DFT results

CrFe3Ir4 (I4/mmm) by PET-OMat-S (machine-learned potential) (remark: without LO-TO splitting) → ω_max(Γ) 305 1/cm
rhombohedral Ta2W3Mo2 (R-3m) by EAM (force field) (remark: without LO-TO splitting) → ω_max(Γ) 231 1/cm
orthorhombic AgSn2Bi (Cmcm) by r²SCAN (remark: without LO-TO splitting) → ω_max(Γ) 112 1/cm
orthorhombic Ag2Te3 (Immm) by GGA-PBEsol (remark: without LO-TO splitting) → ω_max(Γ) 157 1/cm
trigonal CaMgPt2Al2 (P-3m1) by MACE-MPA-0 (machine-learned potential) (remark: without LO-TO splitting) → ω_max(Γ) 320 1/cm
rhombohedral IrPtTe6 (R-3) by PET-OMat-S (machine-learned potential) (remark: without LO-TO splitting) → ω_max(Γ) 182 1/cm
rhombohedral CoPtNi5 (R3m) by PET-OMat-S (machine-learned potential) (remark: without LO-TO splitting) → ω_max(Γ) 284 1/cm
monoclinic AuGaS2 (Cc) by PET-MAD-S 1.6+D3(BJ) (machine-learned potential) (remark: without LO-TO splitting) → ω_max(Γ) 402 1/cm
tetragonal Rb2NiBr4Cl2 (I4/mmm) by GGA-PBEsol (remark: without LO-TO splitting) → ω_max(Γ) 358 1/cm
FeCoPt (Imm2) by SevenNet-0 (machine-learned potential) (remark: without LO-TO splitting) → ω_max(Γ) 198 1/cm
monoclinic La3Al4Ge2 (C2/m) by PET-OMat-S (machine-learned potential) (remark: without LO-TO splitting) → ω_max(Γ) 416 1/cm
AgCu2 (P3112) by MACE-MPA-0 (machine-learned potential) (remark: without LO-TO splitting) → ω_max(Γ) 188 1/cm
trigonal W2RuNi2Si4 (P3m1) by SevenNet-0 (machine-learned potential) (remark: doubtful: it relaxed to a cell whose proportions differ from the given one's by over 8%; without LO-TO splitting) → ω_max(Γ) 362 1/cm
LaNiRuGe2 (I-4m2) by GGA-PBEsol (remark: without LO-TO splitting) → ω_max(Γ) 282 1/cm
trigonal GeSeTe (P3m1) by LDA (remark: without LO-TO splitting) → ω_max(Γ) 225 1/cm
rhombohedral CoCu4 (R-3m) by MEAM (force field) (remark: without LO-TO splitting) → ω_max(Γ) 226 1/cm
InAlSe2 (Cc) by GGA-PBEsol (remark: without LO-TO splitting) → ω_max(Γ) 368 1/cm
HfZr2Ag (P4/mmm) by GGA-PBEsol (remark: without LO-TO splitting) → ω_max(Γ) 181 1/cm
tetragonal Pb3Sn2SSe4 (I4/mmm) by GGA-PBEsol (remark: without LO-TO splitting) → ω_max(Γ) 154 1/cm
orthorhombic MoSeTe (Pnnm) by rVV10 (remark: without LO-TO splitting) → ω_max(Γ) 303 1/cm
hexagonal PtAg5 (P-62m) by PET-OMAD-S (machine-learned potential) (remark: without LO-TO splitting) → ω_max(Γ) 179 1/cm
TaAu4 (I4/mmm) by GGA-PBEsol (remark: without LO-TO splitting) → ω_max(Γ) 171 1/cm
tetragonal FePd2Cu (P4/mmm) by EAM (force field) (remark: doubtful: it relaxed to a cell whose proportions differ from the given one's by over 8%; without LO-TO splitting) → ω_max(Γ) 245 1/cm
tetragonal Ti2Mo2Rh (I4/mmm) by PET-OMat-S (machine-learned potential) (remark: without LO-TO splitting) → ω_max(Γ) 309 1/cm
trigonal VMo2CrN4 (P3m1) by GGA-PBEsol (remark: without LO-TO splitting) → ω_max(Γ) 659 1/cm
tetragonal BaGaSbF (P4/nmm) by GGA-PBEsol (remark: without LO-TO splitting) → ω_max(Γ) 202 1/cm
tetragonal Sc4ZrN4 (I4/m) by GGA-PBEsol (remark: without LO-TO splitting) → ω_max(Γ) 545 1/cm
tetragonal Ba2SrGa (P4/mmm) by PET-OMAD-S (machine-learned potential) (remark: without LO-TO splitting) → ω_max(Γ) 108 1/cm
monoclinic Tl2ZrBr6 (C2/m) by LDA (remark: without LO-TO splitting) → ω_max(Γ) 231 1/cm
Hf6MnZn5 (Immm) by SevenNet-l3i5 (machine-learned potential) (remark: without LO-TO splitting) → ω_max(Γ) 180 1/cm
tetragonal Ti2Cr (I4/mmm) by GGA-PBEsol (remark: without LO-TO splitting) → ω_max(Γ) 278 1/cm
orthorhombic BaMgO2 (Pnma) by r²SCAN (remark: without LO-TO splitting) → ω_max(Γ) 689 1/cm